DFT results

## missing O atom with N added, near the boundary of amorphous SiO2 on amorphous InGaZnO4, d_int = 1.3 Å (in a-InGaZnO4, from interface #1)
DFT-r2SCAN results
remark: one site in one model; not checked against measurements
energy gain on capture of a free N atom (positive if bound) without change of the charge state +1: 3.10 eV
energy gain on capture of a free N atom (positive if bound) without change of the charge state 0: 3.97 eV